Calculated properties

Crystal; Space group; Method; Result
Cs8Br3Cl4F; C2/m; hybrid DFT (HSE06); calculated Eg (with SOC) 5.72 eV
cubic Na6CaI8; Fm-3m, No. 225; r²SCAN shifted to the HSE06 gap + SOC; "direct optical absorption onset E_onset at 10 μm⁻¹ 5.22 eV; direct-transition absorption coefficient α(589 nm) 0.00 per μm; ideal solar conversion efficiency of a 0.5 micron thick PV cell without phonon-assisted absorption 0.0 %"